Simulation summary

Crystal & Symmetry & System & Theory & Remark & Result \\
\hline
hexagonal KZnCO3F & #187 & fixed KCdCO3F cell & DFT-r2SCAN & doubtful & hole conductivity effective mass (directional harmonic mean) 2.644 mₑ \\
Ba2TiSnO6 & P4/mmm & +2.4% uniaxial strain along [001], other dimensions held & SCAN & doubtful & hole conductivity effective mass (directional harmonic mean) 1.181 mₑ \\
trigonal Ga5AlP4As2 & #156 & +0.8% [11-20] uniaxial strain & DFT-PBE & - & hole conductivity effective mass (directional harmonic mean) 0.169 mₑ; energy difference ΔE with respect to the unstrained lattice 0.446 meV/atom; longitudinal stress in uniaxial tension (+) or compression (−) 0.875 GPa \\
potassium trifluorozincate fluoroperovskite & - & - & PBEsol+D3(BJ) & doubtful & hole conductivity effective mass (directional harmonic mean) 1.118 mₑ \\
Sn3Ge5S4Se4 & - & free-standing 2D crystal, biaxial in-plane strain ε = +2% & GLLB-SC & - & hole conductivity effective mass (directional harmonic mean) 0.288 mₑ \\
tetragonal Ba2TiZrO6 & #123 & - & PBEsol+U & doubtful & hole conductivity effective mass (directional harmonic mean) 1.277 mₑ \\
monoclinic Ga3Al3Sb3Bi2As & #8 & under 6 GPa & DFT (LDA) & - & hole conductivity effective mass (directional harmonic mean) 0.153 mₑ \\
InGaAlN3 & P3m1 & - & mBJ & doubtful & hole conductivity effective mass (directional harmonic mean) 0.649 mₑ \\
monoclinic ordered In0.5Al1.5O3 & #8 & - & BLYP & doubtful & hole conductivity effective mass (directional harmonic mean) 1.532 mₑ \\
phenacite-type germanium(IV) nitride & - & +1% equibiaxial strain in (0001) & DFT-PBE & doubtful & hole conductivity effective mass (directional harmonic mean) 4.133 mₑ; energy difference ΔE with respect to the unstrained lattice 2.689 meV/atom \\
hexagonal RbCa4AsO3 & #187 & fixed KCa4AsO3 cell & DFT-PBE & - & hole conductivity effective mass (directional harmonic mean) 2.149 mₑ \\
monoclinic Y6ScGaN8 & #12 & +0.5% [001] uniaxial strain & DFT-PBE & - & hole conductivity effective mass (directional harmonic mean) 0.416 mₑ; energy difference ΔE with respect to the unstrained lattice 0.227 meV/atom; longitudinal stress in uniaxial tension (+) or compression (−) 1.149 GPa \\
monoclinic AlB2N3 & #12 & - & rVV10 & doubtful & hole conductivity effective mass (directional harmonic mean) 1.137 mₑ \\
tetragonal PtZnO2 & #129 & -0.75% equibiaxial strain in (001) & rev-vdW-DF2 & doubtful & hole conductivity effective mass (directional harmonic mean) 0.371 mₑ \\
trigonal ordered MoS1.75Se0.25 & #156 & -1% equibiaxial strain in (0001) & optB88-vdW & - & hole conductivity effective mass (directional harmonic mean) 1.046 mₑ \\
tetragonal Sn2GeSiO8 & #82 & - & DFT-PBEsol & doubtful & hole conductivity effective mass (directional harmonic mean) 9.312 mₑ \\
trigonal Tl2Al2SSe3 & #156 & -2.4% strain along the [1-100] axis, no transverse cell relaxation & PBE+D3(BJ) & doubtful & hole conductivity effective mass (directional harmonic mean) 0.398 mₑ \\
hexagonal ordered Ge1.5Si1.5N4 & #174 & - & LAK & doubtful & hole conductivity effective mass (directional harmonic mean) 6.022 mₑ \\
rhombohedral GaAl6P7 & #160 & - & revPBE & - & hole conductivity effective mass (directional harmonic mean) 0.349 mₑ \\
KScTi2O6 & P4/mmm & - & DFT-PBE & - & hole conductivity effective mass (directional harmonic mean) 1.172 mₑ \\
cubic Sr2HfPbO6 & #225 & - & DFT-PBE & - & hole conductivity effective mass (directional harmonic mean) 1.296 mₑ; VRH shear modulus G 67.48 GPa; aggregate Young's modulus Y (VRH) 173.4 GPa; C11 257.9 GPa; C12 72.78 GPa \\
SrPbHf2O6 & Pmm2 & on the lattice of BaPbHf2O6 & DFT-PBEsol & doubtful & hole conductivity effective mass (directional harmonic mean) 1.687 mₑ \\
B4P2AsSb & Pmm2 & - & GFN1-xTB (tight binding) & - & hole conductivity effective mass (directional harmonic mean) 0.213 mₑ; VRH shear modulus G 115.8 GPa; aggregate Young's modulus Y (VRH) 275.3 GPa; Poisson's ratio (Voigt–Reuss–Hill average) 0.188; Vickers hardness H_V from an empirical formula 17.49 GPa \\
monoclinic TaNbO5 & #11 & - & DFT-PBEsol & - & hole conductivity effective mass (directional harmonic mean) 2.315 mₑ \\